{"formula": "As4O9", "sg": "R-3m", "xc": "r2SCANh", "volume per atom [Å^3/atom]": 11.4}
{"formula": "Rb2PtH2", "sg": "I4/mmm", "xc": "DFT (r2SCAN)", "volume per atom [Å^3/atom]": 23.2}